Relaxed structures from a DFT study of P on Nb's site at the 1/2⟨111⟩ edge dislocation in Nb (Im-3m)

They can include metastable forms and reference structures, such as a clean host or a free molecule. Learned potentials proposed many of the starting structures, and made any amorphous part.

The defect in the dipole's cell (Nb413P), relaxed in PBEsol with the first 233 atoms held:
414
Lattice="32.6508 0 0 0.5205 27.8185 -2.6723 0 0 8.0168" pbc="T T T"
Nb 6.192 17.789 -1.361
Nb 11.879 22.409 -1.353
Nb 14.924 26.809 -1.356
Nb 11.954 26.943 -1.353
Nb 9.033 27.004 -1.351
Nb 14.547 17.658 -1.321
Nb 8.995 17.804 -1.336
Nb 11.789 17.762 -1.32
Nb 6.155 22.422 -1.344
Nb 9.017 22.437 -1.348
Nb 6.121 26.969 -1.348
Nb 3.302 5.685 -0.053
Nb 6.39 5.885 -0.086
Nb 15.481 1.141 0.003
Nb 3.584 1.307 -0.032
Nb 12.477 1.31 0.004
Nb 6.557 1.438 -0.029
Nb 9.505 1.443 -0.002
Nb 21.5 5.403 -0.008
Nb 24.36 5.384 -0.013
Nb 27.224 5.407 -0.016
Nb 18.624 5.462 0.002
Nb 30.104 5.469 -0.021
Nb 0.351 5.561 -0.037
Nb 15.724 5.557 0.021
Nb 12.765 5.692 0.037
Nb 21.573 10.046 -0.038
Nb 24.371 10.016 -0.019
Nb 27.172 10.042 0.006
Nb 18.805 10.137 -0.041
Nb 29.946 10.129 0.016
Nb 16.091 10.279 -0.03
Nb 32.67 10.267 0.012
Nb 2.693 10.448 0
Nb 13.425 10.468 -0.014
Nb 5.356 10.669 -0.003
Nb 10.761 10.688 -0.009
Nb 8.059 10.792 -0.005
Nb 16.256 15.135 0.001
Nb 2.559 15.285 -0.034
Nb 13.566 15.306 0.016
Nb 5.293 15.411 -0.029
Nb 10.831 15.423 0.014
Nb 8.061 15.461 -0.008
Nb 5.227 20.105 -0.019
Nb 8.063 20.132 -0.009
Nb 10.899 20.116 -0.001
Nb 13.72 20.061 -0.001
Nb 13.863 24.626 -0.031
Nb 5.172 24.683 -0.001
Nb 8.065 24.728 -0.011
Nb 10.952 24.707 -0.021
Nb 9.659 5.895 0.06
Nb 4.67 8.166 1.25
Nb 7.227 8.385 1.241
Nb 17.57 3.249 1.349
Nb 32.135 3.3 1.299
Nb 2.482 3.455 1.286
Nb 5.515 3.633 1.29
Nb 8.533 3.694 1.328
Nb 20.587 7.726 1.312
Nb 23.418 7.691 1.316
Nb 26.255 7.699 1.328
Nb 29.085 7.746 1.334
Nb 17.778 7.8 1.318
Nb 31.895 7.833 1.331
Nb 15.009 7.916 1.344
Nb 2.006 7.959 1.305
Nb 17.977 12.588 1.302
Nb 1.711 12.812 1.332
Nb 15.299 12.77 1.318
Nb 4.395 12.996 1.317
Nb 12.624 12.958 1.338
Nb 7.131 13.103 1.322
Nb 9.905 13.091 1.343
Nb 4.333 17.747 1.3
Nb 7.125 17.8 1.319
Nb 9.928 17.796 1.343
Nb 7.11 22.431 1.327
Nb 9.97 22.432 1.323
Nb 12.837 22.391 1.317
Nb 4.16 26.903 1.324
Nb 12.938 26.906 1.319
Nb 7.095 26.991 1.324
Nb 10.002 26.994 1.32
Nb 14.587 3.4 1.363
Nb 11.556 3.588 1.361
Nb 12.324 8.103 1.392
Nb 9.76 8.363 1.449
Nb 12.713 17.734 1.354
Nb 1.583 1.199 2.643
Nb 4.579 1.356 2.639
Nb 7.54 1.46 2.65
Nb 31.067 5.497 2.647
Nb 1.327 5.598 2.631
Nb 4.307 5.744 2.611
Nb 7.445 5.911 2.619
Nb 22.504 10.029 2.639
Nb 19.723 10.1 2.63
Nb 16.988 10.227 2.637
Nb 3.465 15.334 2.638
Nb 6.213 15.436 2.649
Nb 11.918 24.685 2.648
Nb 13.477 1.254 2.675
Nb 10.491 1.409 2.674
Nb 19.585 5.438 2.669
Nb 22.454 5.392 2.662
Nb 25.314 5.388 2.658
Nb 28.182 5.424 2.655
Nb 16.697 5.521 2.687
Nb 13.761 5.641 2.702
Nb 10.708 5.841 2.738
Nb 25.306 10.019 2.662
Nb 28.101 10.064 2.683
Nb 30.86 10.171 2.688
Nb 0.913 10.322 2.68
Nb 14.311 10.4 2.653
Nb 3.578 10.52 2.668
Nb 11.655 10.622 2.663
Nb 6.257 10.727 2.669
Nb 8.96 10.781 2.669
Nb 14.467 15.253 2.684
Nb 11.748 15.392 2.689
Nb 8.987 15.458 2.673
Nb 6.172 20.118 2.656
Nb 9.008 20.131 2.667
Nb 11.842 20.102 2.672
Nb 6.139 24.705 2.668
Nb 9.026 24.729 2.659
Nb 5.519 8.267 3.889
Nb 0.478 3.348 3.967
Nb 15.587 3.345 4.031
Nb 3.492 3.516 3.958
Nb 12.568 3.525 4.036
Nb 6.523 3.672 3.973
Nb 9.539 3.677 4.014
Nb 21.529 7.71 3.985
Nb 24.364 7.689 3.992
Nb 27.2 7.711 4.003
Nb 18.711 7.77 3.987
Nb 30.025 7.771 4.008
Nb 0.172 7.871 3.996
Nb 15.926 7.873 4.006
Nb 2.905 8.016 3.965
Nb 13.208 8.029 4.043
Nb 8.07 8.384 3.988
Nb 18.876 12.534 3.97
Nb 16.19 12.708 3.986
Nb 32.579 12.689 4.011
Nb 2.602 12.876 4
Nb 13.518 12.897 4.004
Nb 5.299 13.046 3.986
Nb 8.057 13.111 4.001
Nb 10.819 13.059 4.019
Nb 13.632 17.699 4.026
Nb 5.261 17.772 3.977
Nb 8.06 17.805 4
Nb 10.86 17.782 4.021
Nb 5.198 22.408 4.001
Nb 8.063 22.436 3.999
Nb 10.923 22.423 3.994
Nb 13.797 22.369 3.985
Nb 5.144 26.94 3.997
Nb 13.928 26.86 3.991
Nb 8.065 27.003 3.995
Nb 10.976 26.972 3.992
Nb 10.613 8.295 4.126
Nb 14.479 1.197 5.348
Nb 2.585 1.254 5.315
Nb 5.571 1.402 5.312
Nb 11.483 1.362 5.349
Nb 8.523 1.462 5.334
Nb 20.543 5.418 5.339
Nb 23.407 5.386 5.333
Nb 26.268 5.395 5.329
Nb 29.142 5.445 5.326
Nb 32.032 5.528 5.313
Nb 2.31 5.639 5.299
Nb 5.342 5.82 5.266
Nb 23.437 10.02 5.318
Nb 26.24 10.027 5.343
Nb 20.645 10.069 5.304
Nb 17.893 10.18 5.306
Nb 15.199 10.337 5.321
Nb 1.804 10.383 5.349
Nb 12.541 10.544 5.335
Nb 4.464 10.599 5.34
Nb 9.86 10.743 5.339
Nb 7.158 10.771 5.339
Nb 4.376 15.377 5.312
Nb 7.136 15.454 5.328
Nb 4.285 20.088 5.324
Nb 7.117 20.128 5.332
Nb 9.954 20.126 5.343
Nb 12.782 20.083 5.344
Nb 4.203 24.656 5.346
Nb 7.102 24.72 5.337
Nb 9.988 24.722 5.328
Nb 12.888 24.658 5.317
Nb 17.661 5.49 5.352
Nb 14.746 5.596 5.37
Nb 11.752 5.76 5.393
Nb 8.58 5.912 5.356
Nb 29.026 10.093 5.359
Nb 31.768 10.217 5.36
Nb 15.363 15.196 5.351
Nb 9.91 15.445 5.353
Nb 12.66 15.353 5.362
Nb 1.477 3.4 6.634
Nb 4.504 3.579 6.631
Nb 3.794 8.084 6.621
Nb 6.368 8.347 6.551
Nb 16.581 3.294 6.699
Nb 13.58 3.459 6.709
Nb 10.547 3.64 6.699
Nb 7.53 3.692 6.659
Nb 19.647 7.746 6.658
Nb 22.473 7.699 6.658
Nb 25.31 7.691 6.669
Nb 28.143 7.726 6.677
Nb 16.848 7.834 6.669
Nb 30.961 7.8 6.679
Nb 1.093 7.912 6.66
Nb 14.101 7.968 6.701
Nb 8.903 8.386 6.742
Nb 17.082 12.647 6.652
Nb 0.82 12.751 6.68
Nb 14.409 12.833 6.669
Nb 3.497 12.938 6.667
Nb 11.725 13.014 6.689
Nb 6.211 13.083 6.66
Nb 8.982 13.107 6.681
Nb 11.458 8.194 6.768
Nb 27.961 17.207 -1.356
Nb 30.638 17.404 -1.357
Nb 0.675 17.575 -1.373
Nb 3.411 17.713 -1.375
Nb 20.661 22.069 -1.401
Nb 17.66 22.241 -1.375
Nb 14.754 22.345 -1.363
Nb 23.911 26.357 -1.376
Nb 26.849 26.407 -1.368
Nb 20.937 26.474 -1.385
Nb 17.933 26.646 -1.369
Nb 22.587 17.131 -1.332
Nb 25.261 17.137 -1.331
Nb 19.909 17.291 -1.332
Nb 17.241 17.495 -1.328
Nb 30.138 22.158 -1.319
Nb 33.055 22.28 -1.341
Nb 3.281 22.369 -1.345
Nb 29.824 26.548 -1.341
Nb 32.828 26.715 -1.341
Nb 3.171 26.862 -1.349
Nb 23.908 22.009 -1.24
Nb 27.104 21.956 -1.241
Nb 21.82 19.558 -0.103
Nb 22.826 24.197 -0.066
Nb 19.826 24.311 -0.06
Nb 24.346 0.802 -0.026
Nb 21.447 0.852 -0.016
Nb 27.258 0.859 -0.028
Nb 18.492 0.973 -0.009
Nb 30.225 0.992 -0.025
Nb 0.579 1.149 -0.029
Nb 21.64 14.789 -0.015
Nb 24.384 14.764 -0.006
Nb 27.12 14.789 -0.007
Nb 18.938 14.943 -0.013
Nb 29.823 14.921 -0.01
Nb 32.512 15.103 -0.024
Nb 24.392 19.637 0.043
Nb 19.216 19.807 -0.035
Nb 29.578 19.763 0.026
Nb 32.282 19.92 -0.013
Nb 2.413 20.034 -0.027
Nb 16.5 19.957 -0.01
Nb 25.901 24.124 -0.012
Nb 28.951 24.284 0.008
Nb 16.82 24.502 -0.048
Nb 31.944 24.461 0.01
Nb 2.252 24.597 0
Nb 26.99 19.535 0.131
P 25.613 21.839 1.174
Nb 20.506 3.142 1.339
Nb 23.396 3.093 1.327
Nb 26.276 3.107 1.311
Nb 29.183 3.182 1.303
Nb 20.702 12.448 1.302
Nb 23.458 12.383 1.318
Nb 26.215 12.394 1.331
Nb 28.962 12.475 1.343
Nb 31.677 12.629 1.343
Nb 23.491 17.142 1.337
Nb 20.79 17.213 1.342
Nb 26.167 17.167 1.337
Nb 28.856 17.271 1.322
Nb 18.126 17.432 1.34
Nb 31.535 17.462 1.312
Nb 1.581 17.623 1.296
Nb 21.603 21.986 1.263
Nb 18.627 22.192 1.285
Nb 1.365 22.313 1.333
Nb 15.719 22.316 1.305
Nb 4.24 22.391 1.327
Nb 24.872 26.294 1.314
Nb 21.946 26.39 1.307
Nb 27.818 26.416 1.321
Nb 18.948 26.579 1.301
Nb 30.82 26.605 1.334
Nb 1.178 26.77 1.329
Nb 15.928 26.758 1.313
Nb 15.45 17.606 1.35
Nb 28.234 22.025 1.383
Nb 31.151 22.204 1.355
Nb 25.323 0.809 2.647
Nb 31.224 1.044 2.649
Nb 0.757 15.165 2.646
Nb 22.626 19.459 2.582
Nb 20.082 19.724 2.62
Nb 3.347 20.065 2.647
Nb 23.922 23.933 2.55
Nb 20.859 24.22 2.612
Nb 17.821 24.441 2.622
Nb 14.843 24.59 2.638
Nb 22.423 0.821 2.66
Nb 19.481 0.929 2.664
Nb 28.246 0.9 2.65
Nb 16.487 1.085 2.671
Nb 22.553 14.767 2.662
Nb 25.295 14.762 2.663
Nb 28.022 14.826 2.669
Nb 19.829 14.874 2.656
Nb 30.718 14.983 2.659
Nb 17.148 15.069 2.67
Nb 25.174 19.678 2.69
Nb 30.459 19.832 2.689
Nb 17.406 19.912 2.655
Nb 0.55 19.959 2.656
Nb 14.646 20.032 2.67
Nb 26.922 24.134 2.655
Nb 29.938 24.345 2.694
Nb 32.936 24.518 2.683
Nb 3.231 24.63 2.672
Nb 27.807 19.602 2.768
Nb 21.474 3.112 4.007
Nb 24.355 3.084 3.992
Nb 27.238 3.124 3.981
Nb 18.559 3.202 4.017
Nb 30.157 3.216 3.977
Nb 21.616 12.413 3.978
Nb 24.376 12.376 3.995
Nb 27.133 12.412 4.008
Nb 29.873 12.52 4.017
Nb 24.383 17.118 4.009
Nb 21.696 17.158 4.017
Nb 27.057 17.171 3.992
Nb 29.741 17.344 3.995
Nb 19.013 17.361 4.013
Nb 32.427 17.52 3.978
Nb 16.345 17.551 4.02
Nb 2.492 17.672 3.968
Nb 22.624 21.919 3.976
Nb 26.061 21.931 4.005
Nb 19.612 22.132 3.959
Nb 29.151 22.095 4.049
Nb 32.089 22.247 4.02
Nb 2.324 22.343 4.003
Nb 16.685 22.278 3.978
Nb 25.842 26.325 3.977
Nb 22.92 26.351 3.963
Nb 19.943 26.516 3.964
Nb 28.811 26.479 4.003
Nb 16.928 26.701 3.979
Nb 31.826 26.663 4.006
Nb 2.177 26.817 3.999
Nb 23.388 0.787 5.326
Nb 26.283 0.817 5.315
Nb 20.472 0.873 5.332
Nb 29.227 0.94 5.322
Nb 17.493 1.025 5.34
Nb 32.226 1.095 5.319
Nb 23.467 14.749 5.338
Nb 20.734 14.826 5.325
Nb 26.204 14.77 5.334
Nb 28.925 14.865 5.34
Nb 18.041 15.005 5.337
Nb 31.615 15.046 5.325
Nb 1.656 15.226 5.314
Nb 20.948 19.631 5.263
Nb 23.532 19.55 5.306
Nb 18.313 19.861 5.323
Nb 31.361 19.878 5.343
Nb 1.479 20 5.319
Nb 15.577 19.996 5.342
Nb 24.886 24.082 5.295
Nb 21.88 24.178 5.274
Nb 18.829 24.379 5.29
Nb 15.83 24.546 5.304
Nb 1.274 24.557 5.347
Nb 26.07 19.508 5.437
Nb 28.659 19.705 5.392
Nb 27.898 24.193 5.353
Nb 30.94 24.407 5.36
Nb 28.207 3.147 6.649
Nb 31.143 3.257 6.645
Nb 19.789 12.486 6.644
Nb 22.431 3.096 6.674
Nb 25.31 3.088 6.658
Nb 19.531 3.172 6.688
Nb 22.537 12.393 6.657
Nb 25.298 12.379 6.672
Nb 28.049 12.438 6.685
Nb 30.776 12.572 6.688

The defect in the dipole's cell (Nb413P), relaxed in PBEsol with the first 230 atoms held:
414
Lattice="32.6508 0 0 0.5205 27.8185 -2.6723 0 0 8.0168" pbc="T T T"
Nb 25.284 17.039 -1.354
Nb 22.582 17.095 -1.353
Nb 23.793 21.912 -1.389
Nb 20.648 22.086 -1.402
Nb 17.668 22.239 -1.383
Nb 23.89 26.363 -1.35
Nb 20.927 26.477 -1.362
Nb 17.927 26.644 -1.361
Nb 14.924 26.809 -1.356
Nb 19.906 17.304 -1.349
Nb 17.246 17.505 -1.334
Nb 26.84 26.405 -1.327
Nb 3.302 5.685 -0.053
Nb 6.39 5.885 -0.086
Nb 21.847 19.557 -0.133
Nb 19.237 19.814 -0.052
Nb 19.835 24.319 -0.05
Nb 24.354 0.816 -0.009
Nb 21.44 0.858 -0.006
Nb 27.271 0.87 -0.011
Nb 18.482 0.978 -0.004
Nb 15.481 1.141 0.003
Nb 12.477 1.31 0.004
Nb 21.5 5.403 -0.008
Nb 24.36 5.384 -0.013
Nb 27.224 5.407 -0.016
Nb 18.624 5.462 0.002
Nb 30.104 5.469 -0.021
Nb 0.351 5.561 -0.037
Nb 15.724 5.557 0.021
Nb 12.765 5.692 0.037
Nb 21.573 10.046 -0.038
Nb 24.371 10.016 -0.019
Nb 27.172 10.042 0.006
Nb 18.805 10.137 -0.041
Nb 29.946 10.129 0.016
Nb 16.091 10.279 -0.03
Nb 13.425 10.468 -0.014
Nb 24.377 14.71 -0.019
Nb 21.621 14.776 -0.034
Nb 27.14 14.761 -0.001
Nb 18.927 14.946 -0.017
Nb 16.256 15.135 0.001
Nb 24.396 19.438 -0.031
Nb 25.882 24.14 0.009
Nb 22.866 24.154 -0.032
Nb 16.822 24.494 -0.044
Nb 9.659 5.895 0.06
Nb 4.67 8.166 1.25
Nb 7.227 8.385 1.241
Nb 20.5 3.145 1.339
Nb 23.394 3.094 1.328
Nb 26.281 3.11 1.319
Nb 17.57 3.249 1.349
Nb 29.187 3.184 1.31
Nb 32.135 3.3 1.299
Nb 2.482 3.455 1.286
Nb 5.515 3.633 1.29
Nb 8.533 3.694 1.328
Nb 20.587 7.726 1.312
Nb 23.418 7.691 1.316
Nb 26.255 7.699 1.328
Nb 29.085 7.746 1.334
Nb 17.778 7.8 1.318
Nb 31.895 7.833 1.331
Nb 15.009 7.916 1.344
Nb 2.006 7.959 1.305
Nb 20.691 12.442 1.295
Nb 23.449 12.367 1.309
Nb 26.223 12.377 1.333
Nb 28.975 12.471 1.346
Nb 17.977 12.588 1.302
Nb 15.299 12.77 1.318
Nb 23.482 17.05 1.316
Nb 26.185 17.077 1.317
Nb 20.791 17.225 1.321
Nb 18.135 17.444 1.333
Nb 24.929 21.908 1.348
Nb 21.684 22.006 1.252
Nb 18.651 22.197 1.285
Nb 21.92 26.427 1.311
Nb 24.873 26.358 1.333
Nb 27.831 26.449 1.347
Nb 18.929 26.586 1.311
Nb 15.924 26.755 1.314
Nb 14.587 3.4 1.363
Nb 11.556 3.588 1.361
Nb 12.324 8.103 1.392
Nb 9.76 8.363 1.449
Nb 22.695 19.476 2.53
Nb 31.067 5.497 2.647
Nb 1.327 5.598 2.631
Nb 4.307 5.744 2.611
Nb 7.445 5.911 2.619
Nb 22.504 10.029 2.639
Nb 19.723 10.1 2.63
Nb 16.988 10.227 2.637
Nb 22.532 14.739 2.639
Nb 19.82 14.884 2.649
Nb 20.125 19.745 2.602
Nb 17.428 19.921 2.644
Nb 20.848 24.253 2.623
Nb 17.82 24.44 2.623
Nb 22.415 0.834 2.666
Nb 25.322 0.824 2.663
Nb 19.474 0.93 2.667
Nb 28.252 0.904 2.662
Nb 16.484 1.085 2.673
Nb 13.477 1.254 2.675
Nb 19.585 5.438 2.669
Nb 22.454 5.392 2.662
Nb 25.314 5.388 2.658
Nb 28.182 5.424 2.655
Nb 16.697 5.521 2.687
Nb 13.761 5.641 2.702
Nb 10.708 5.841 2.738
Nb 25.306 10.019 2.662
Nb 28.101 10.064 2.683
Nb 30.86 10.171 2.688
Nb 14.311 10.4 2.653
Nb 11.655 10.622 2.663
Nb 25.303 14.714 2.66
Nb 17.146 15.073 2.667
Nb 25.23 19.433 2.723
Nb 23.873 24.131 2.653
Nb 26.89 24.174 2.693
Nb 5.519 8.267 3.889
Nb 22.733 21.94 3.919
Nb 21.468 3.121 4.008
Nb 24.356 3.092 3.997
Nb 27.246 3.13 3.988
Nb 18.552 3.208 4.018
Nb 30.165 3.218 3.98
Nb 0.478 3.348 3.967
Nb 15.587 3.345 4.031
Nb 12.568 3.525 4.036
Nb 6.523 3.672 3.973
Nb 9.539 3.677 4.014
Nb 21.529 7.71 3.985
Nb 24.364 7.689 3.992
Nb 27.2 7.711 4.003
Nb 18.711 7.77 3.987
Nb 30.025 7.771 4.008
Nb 0.172 7.871 3.996
Nb 15.926 7.873 4.006
Nb 2.905 8.016 3.965
Nb 13.208 8.029 4.043
Nb 8.07 8.384 3.988
Nb 21.606 12.408 3.969
Nb 24.373 12.36 3.989
Nb 27.144 12.4 4.012
Nb 18.876 12.534 3.97
Nb 16.19 12.708 3.986
Nb 24.383 17.029 3.989
Nb 21.682 17.154 3.994
Nb 19.022 17.378 4
Nb 16.354 17.561 4.016
Nb 19.643 22.148 3.95
Nb 16.693 22.278 3.967
Nb 22.907 26.388 3.986
Nb 25.856 26.374 4.014
Nb 19.931 26.53 3.982
Nb 16.925 26.699 3.984
Nb 10.613 8.295 4.126
Nb 26.003 21.923 4.066
Nb 23.555 19.439 5.239
Nb 20.999 19.66 5.246
Nb 23.385 0.819 5.338
Nb 26.294 0.843 5.334
Nb 20.46 0.89 5.339
Nb 29.24 0.946 5.333
Nb 17.484 1.03 5.343
Nb 14.479 1.197 5.348
Nb 20.543 5.418 5.339
Nb 23.407 5.386 5.333
Nb 26.268 5.395 5.329
Nb 29.142 5.445 5.326
Nb 32.032 5.528 5.313
Nb 2.31 5.639 5.299
Nb 5.342 5.82 5.266
Nb 23.437 10.02 5.318
Nb 26.24 10.027 5.343
Nb 20.645 10.069 5.304
Nb 17.893 10.18 5.306
Nb 15.199 10.337 5.321
Nb 12.541 10.544 5.335
Nb 23.452 14.719 5.317
Nb 26.226 14.729 5.34
Nb 20.717 14.826 5.315
Nb 18.036 15.011 5.334
Nb 18.34 19.873 5.304
Nb 24.876 24.126 5.34
Nb 21.859 24.197 5.301
Nb 18.825 24.383 5.294
Nb 15.83 24.543 5.306
Nb 17.661 5.49 5.352
Nb 14.746 5.596 5.37
Nb 11.752 5.76 5.393
Nb 8.58 5.912 5.356
Nb 29.026 10.093 5.359
Nb 31.768 10.217 5.36
Nb 26.088 19.455 5.444
Nb 31.147 3.257 6.648
Nb 1.477 3.4 6.634
Nb 3.794 8.084 6.621
Nb 6.368 8.347 6.551
Nb 22.526 12.383 6.646
Nb 19.78 12.485 6.64
Nb 22.432 3.104 6.676
Nb 25.318 3.097 6.667
Nb 19.529 3.174 6.687
Nb 28.215 3.155 6.657
Nb 16.581 3.294 6.699
Nb 13.58 3.459 6.709
Nb 10.547 3.64 6.699
Nb 7.53 3.692 6.659
Nb 19.647 7.746 6.658
Nb 22.473 7.699 6.658
Nb 25.31 7.691 6.669
Nb 28.143 7.726 6.677
Nb 16.848 7.834 6.669
Nb 30.961 7.8 6.679
Nb 1.093 7.912 6.66
Nb 14.101 7.968 6.701
Nb 8.903 8.386 6.742
Nb 25.299 12.364 6.67
Nb 28.062 12.431 6.688
Nb 17.082 12.647 6.652
Nb 14.409 12.833 6.669
Nb 11.458 8.194 6.768
Nb 27.982 17.2 -1.357
Nb 30.642 17.419 -1.372
Nb 0.685 17.6 -1.383
Nb 3.417 17.732 -1.379
Nb 14.754 22.344 -1.362
Nb 11.95 26.94 -1.356
Nb 6.121 26.965 -1.352
Nb 9.03 26.997 -1.354
Nb 14.545 17.659 -1.318
Nb 6.181 17.826 -1.337
Nb 8.984 17.807 -1.326
Nb 11.786 17.766 -1.313
Nb 27.056 21.978 -1.279
Nb 30.113 22.168 -1.318
Nb 0.423 22.257 -1.329
Nb 3.314 22.333 -1.337
Nb 6.134 22.383 -1.321
Nb 8.994 22.422 -1.333
Nb 11.869 22.404 -1.346
Nb 29.829 26.545 -1.326
Nb 32.834 26.704 -1.331
Nb 3.174 26.851 -1.343
Nb 30.234 0.991 -0.013
Nb 0.582 1.144 -0.022
Nb 3.586 1.306 -0.03
Nb 6.559 1.436 -0.032
Nb 9.505 1.442 -0.005
Nb 32.671 10.272 0.013
Nb 2.694 10.452 0.003
Nb 5.356 10.674 -0.002
Nb 10.759 10.692 -0.01
Nb 8.058 10.796 -0.008
Nb 29.844 14.927 -0.015
Nb 32.522 15.121 -0.029
Nb 2.57 15.31 -0.028
Nb 13.563 15.309 0.016
Nb 5.292 15.439 -0.027
Nb 10.823 15.433 0.016
Nb 8.047 15.485 -0.014
Nb 29.542 19.787 0.019
Nb 32.254 19.932 -0.021
Nb 2.452 20.032 -0.041
Nb 16.509 19.964 -0.016
P 5.238 20.113 -0.008
Nb 8.018 20.126 0.005
Nb 10.909 20.113 0.011
Nb 13.716 20.063 0.003
Nb 28.92 24.283 0.027
Nb 31.949 24.447 0.018
Nb 2.272 24.568 0.009
Nb 13.856 24.624 -0.03
Nb 5.173 24.668 -0.001
Nb 8.043 24.703 -0.015
Nb 10.935 24.696 -0.019
Nb 26.94 19.527 0.101
Nb 31.685 12.632 1.341
Nb 1.714 12.82 1.332
Nb 4.396 13.006 1.318
Nb 12.622 12.962 1.337
Nb 7.129 13.117 1.317
Nb 9.901 13.096 1.339
Nb 28.869 17.277 1.314
Nb 31.533 17.485 1.297
Nb 1.59 17.639 1.284
Nb 4.343 17.791 1.273
Nb 7.107 17.827 1.316
Nb 9.91 17.811 1.347
Nb 1.381 22.298 1.324
Nb 15.72 22.312 1.303
Nb 4.259 22.36 1.311
Nb 7.079 22.399 1.328
Nb 9.937 22.409 1.327
Nb 12.826 22.391 1.325
Nb 30.83 26.6 1.346
Nb 1.183 26.759 1.336
Nb 4.161 26.901 1.327
Nb 12.932 26.901 1.317
Nb 7.093 26.982 1.319
Nb 9.998 26.986 1.316
Nb 15.453 17.613 1.35
Nb 12.709 17.735 1.362
Nb 28.101 22.057 1.375
Nb 31.101 22.206 1.35
Nb 1.584 1.197 2.646
Nb 4.581 1.354 2.638
Nb 7.541 1.458 2.647
Nb 0.765 15.178 2.642
Nb 3.463 15.335 2.649
Nb 6.202 15.465 2.639
Nb 0.565 19.972 2.629
Nb 3.365 20.057 2.6
Nb 6.146 20.111 2.646
Nb 14.836 24.585 2.639
Nb 11.907 24.679 2.649
Nb 31.233 1.037 2.655
Nb 10.488 1.403 2.673
Nb 0.914 10.324 2.682
Nb 3.58 10.525 2.671
Nb 6.257 10.73 2.667
Nb 8.959 10.785 2.666
Nb 28.048 14.809 2.668
Nb 30.737 14.991 2.65
Nb 14.463 15.256 2.685
Nb 11.743 15.398 2.69
Nb 8.982 15.469 2.67
Nb 27.786 19.627 2.742
Nb 30.44 19.848 2.68
Nb 14.649 20.035 2.673
Nb 8.988 20.126 2.678
Nb 11.833 20.102 2.682
Nb 29.935 24.343 2.699
Nb 32.941 24.498 2.687
Nb 3.227 24.633 2.688
Nb 6.129 24.685 2.661
Nb 9.014 24.719 2.657
Nb 3.492 3.516 3.957
Nb 29.885 12.52 4.018
Nb 32.582 12.694 4.011
Nb 2.603 12.881 4.004
Nb 13.517 12.899 4.004
Nb 5.299 13.055 3.987
Nb 8.055 13.117 3.996
Nb 10.815 13.064 4.015
Nb 27.089 17.133 3.986
Nb 29.756 17.354 3.98
Nb 32.434 17.542 3.964
Nb 2.514 17.697 3.955
Nb 13.63 17.702 4.031
Nb 5.261 17.786 3.98
Nb 8.033 17.823 4.012
Nb 10.846 17.789 4.028
Nb 29.115 22.118 4.035
Nb 32.091 22.24 4.019
Nb 2.356 22.317 3.993
Nb 5.198 22.39 4.002
Nb 8.026 22.411 4.013
Nb 10.9 22.415 4
Nb 13.79 22.368 3.99
Nb 28.828 26.496 4.019
Nb 31.832 26.653 4.016
Nb 2.183 26.808 4.006
Nb 5.144 26.941 3.995
Nb 13.925 26.858 3.99
Nb 8.06 26.998 3.989
Nb 10.971 26.967 3.988
Nb 32.231 1.093 5.325
Nb 2.585 1.253 5.317
Nb 5.571 1.403 5.309
Nb 11.482 1.36 5.347
Nb 8.522 1.459 5.33
Nb 4.465 10.602 5.342
Nb 9.859 10.744 5.337
Nb 7.157 10.777 5.336
Nb 28.951 14.865 5.335
Nb 31.629 15.055 5.319
Nb 1.662 15.242 5.313
Nb 4.386 15.404 5.321
Nb 7.139 15.451 5.316
Nb 31.349 19.895 5.336
Nb 1.49 20.002 5.312
Nb 15.583 20.002 5.338
Nb 4.31 20.078 5.342
Nb 12.775 20.086 5.348
Nb 7.103 24.725 5.325
Nb 9.975 24.714 5.328
Nb 12.877 24.655 5.318
Nb 1.806 10.386 5.351
Nb 15.361 15.197 5.351
Nb 12.655 15.357 5.364
Nb 9.904 15.451 5.352
Nb 28.656 19.714 5.383
Nb 7.095 20.117 5.383
Nb 9.925 20.122 5.369
Nb 27.907 24.223 5.37
Nb 30.943 24.398 5.368
Nb 1.279 24.539 5.356
Nb 4.211 24.634 5.354
Nb 4.505 3.579 6.63
Nb 30.787 12.575 6.689
Nb 0.822 12.756 6.681
Nb 3.498 12.953 6.671
Nb 11.723 13.016 6.687
Nb 6.212 13.092 6.659
Nb 8.981 13.113 6.678
